Simulation summary

MgSc3Ni2 (P4/mmm); MVS; mean density of states in a window of roughly ±0.2 eV centred on E_F: 0.636 states/eV per atom
Mg2YAu2 (I4/mmm); TM; mean density of states in a window of roughly ±0.2 eV centred on E_F: 0.534 states/eV per atom
Pd3In (P63/mmc), (10-10) surface, 9.8 Å film; r²SCAN+SOC (remark: doubtful); mean density of states in a window of roughly ±0.2 eV centred on E_F: 0.592 states/eV per atom
Pt2CuIn (I4/mmm); DFT-PBEsol; mean density of states in a window of roughly ±0.2 eV centred on E_F: 0.281 states/eV per atom; average Fermi velocity: 9.510 10⁵ m/s; Hill-averaged shear modulus G_H: 62.47 GPa; Young's modulus (Voigt–Reuss–Hill average): 169.6 GPa; elastic modulus C11: 254.4 GPa; elastic modulus C12: 167.4 GPa
Hf3Ti3GeSi2 (P-62m); vdW-DF2; mean density of states in a window of roughly ±0.2 eV centred on E_F: 0.595 states/eV per atom
Sr2Pt2Sn (C2/c), (010)-oriented surface, 8.9 Å thick layer; DFT-HSE06; mean density of states in a window of roughly ±0.2 eV centred on E_F: 0.411 states/eV per atom
YRuSi (P4/nmm), (100)-oriented surface, 18.7 Å thick layer; optB86b-vdW; mean density of states in a window of roughly ±0.2 eV centred on E_F: 0.762 states/eV per atom
Zr2BiO2 (I4/mmm), (101)-oriented surface, 3.5 Å thick layer; DFT-r2SCAN; mean density of states in a window of roughly ±0.2 eV centred on E_F: 0.373 states/eV per atom
Ti4Pt5Zn (P4/mmm), (110)-oriented surface, 7.9 Å thick layer; DFT-HSE06; mean density of states in a window of roughly ±0.2 eV centred on E_F: 0.580 states/eV per atom
CaAu2Al (Pnma), (100)-oriented surface, 11.2 Å thick layer; r²SCAN+SOC; mean density of states in a window of roughly ±0.2 eV centred on E_F: 0.440 states/eV per atom
AgInSn3 (C2/m), (001) surface, 17.4 Å film; DFT-PBEsol; mean density of states in a window of roughly ±0.2 eV centred on E_F: 0.490 states/eV per atom
Zr2WGe2 (P4/mbm), (100) surface, 6.8 Å film; DFT-r2SCAN; mean density of states in a window of roughly ±0.2 eV centred on E_F: 0.868 states/eV per atom
YAgCuIn (F-43m), (110)-oriented surface, 4.8 Å thick layer; DFT-PBEsol; mean density of states in a window of roughly ±0.2 eV centred on E_F: 0.563 states/eV per atom
Cu2HgGeSTe3 (Cm); SCAN+rVV10; mean density of states in a window of roughly ±0.2 eV centred on E_F: 0.064 states/eV per atom
Fe5Pt2PdNi2 (P4/mmm), (110)-oriented surface, 7.4 Å thick layer; DFT-HSE06; mean density of states in a window of roughly ±0.2 eV centred on E_F: 0.343 states/eV per atom; spin polarisation near the Fermi level: -39.52 %; largest local spin magnetic moment μ_spin: 3.555 Bohr magnetons
MoNi4 (I4/m), (101) surface, 6.0 Å film; DFT-HSE06; mean density of states in a window of roughly ±0.2 eV centred on E_F: 0.649 states/eV per atom
Mg3Au2Zn (P4/mmm); DFT (LDA); mean density of states in a window of roughly ±0.2 eV centred on E_F: 0.272 states/eV per atom
vanadium dioxide (I4/m), (100)-oriented surface, 15.0 Å thick layer; DFT-PBEsol; mean density of states in a window of roughly ±0.2 eV centred on E_F: 0.412 states/eV per atom; spin polarisation near the Fermi level: 98.05 %; largest local spin magnetic moment μ_spin: 0.994 Bohr magnetons
Ti6MoCu (I4/mmm), (100)-oriented surface, 8.6 Å thick layer; DFT-PBEsol; mean density of states in a window of roughly ±0.2 eV centred on E_F: 1.066 states/eV per atom
ScGeSe3 (Cmc21); DFT (LDA); mean density of states in a window of roughly ±0.2 eV centred on E_F: 0.284 states/eV per atom
InTeS (Cmcm), (001)-oriented surface, 14.2 Å thick layer; DFT-PBEsol; mean density of states in a window of roughly ±0.2 eV centred on E_F: 0.281 states/eV per atom
BaCaZn (P4/mmm), (110) surface, 5.5 Å film; SOGGA (remark: doubtful); mean density of states in a window of roughly ±0.2 eV centred on E_F: 1.177 states/eV per atom
Pt2AuAg3 (P-3m1), (0001)-oriented surface, 14.1 Å thick layer; r²SCAN+D3(BJ) (remark: doubtful); mean density of states in a window of roughly ±0.2 eV centred on E_F: 0.360 states/eV per atom
HfVGe (P4/nmm), (001)-oriented surface, 14.4 Å thick layer; DFT-HSE06; mean density of states in a window of roughly ±0.2 eV centred on E_F: 0.809 states/eV per atom